Calculated properties

trigonal Ta4Nb2C3 (P31m, #157)
functional: r²SCAN
density of states within about 0.4 eV of the Fermi energy: 0.268 states/eV per atom

monoclinic Ta2WMoN4 (P2/m, #10), neutral vacancy on the tantalum sublattice (site 2 of 2), 32-atom supercell
functional: HISS
density of states within about 0.4 eV of the Fermi energy: 0.246 states/eV per atom

damiaoite (PtIn2), substitutional copper on the indium site, on 1 of 16 sublattice sites
functional: HSEsol
density of states within about 0.4 eV of the Fermi energy: 0.333 states/eV per atom

Pt2Si3 (P63/mmc), Pb substituting for Pt, 6.25% Pb
functional: PBEsol
density of states within about 0.4 eV of the Fermi energy: 0.281 states/eV per atom

NbRuCoNi (Pmmm)
functional: r²SCAN
density of states within about 0.4 eV of the Fermi energy: 0.641 states/eV per atom
spin polarisation near the Fermi level: -27.59 %
largest local magnetic moment (spin contribution): 1.299 μ_B

orthorhombic W2CoPt4Cu (Pmmm, #47), substitutional gold on the copper site, on 1 of 4 sublattice sites
functional: optB88-vdW
density of states within about 0.4 eV of the Fermi energy: 1.251 states/eV per atom
total spin magnetic moment of the cell: 0.008 μ_B
largest local magnetic moment (spin contribution): 1.322 μ_B

triclinic Au5In6Sb4 (P1, #1)
functional: PBEsol
density of states within about 0.4 eV of the Fermi energy: 0.381 states/eV per atom

Zr3Pt5 (P4/mmm), Ti substituting for Zr (14-fold site), 1 in 12
functional: r²SCAN
density of states within about 0.4 eV of the Fermi energy: 0.446 states/eV per atom

tetragonal uranium oxyselenide (P4/nmm, #129), neutral interstitial lithium, 24-atom supercell
functional: LDA+U
density of states within about 0.4 eV of the Fermi energy: 0.164 states/eV per atom
spin polarisation near the Fermi level: 89.88 %
total spin magnetic moment of the cell: 16.98 μ_B
largest local magnetic moment (spin contribution): 1.773 μ_B

trigonal Pd25Ge9 (P-3, #147), substitutional silicon on the germanium site (8-fold site), on 1 of 9 sublattice sites
functional: r²SCAN+rVV10
density of states within about 0.4 eV of the Fermi energy: 0.405 states/eV per atom

tetragonal Ti5CuSb2 (I4/mcm, #140), substitutional hafnium on the titanium site (6-fold site), with 5% hafnium
functional: r²SCAN-L
density of states within about 0.4 eV of the Fermi energy: 1.145 states/eV per atom

monoclinic Ta2PdS6 (C2/m, #12), substitutional germanium on the sulfur site (site 3 of 3), on 1 of 18 sublattice sites
functional: r²SCAN+rVV10
density of states within about 0.4 eV of the Fermi energy: 0.220 states/eV per atom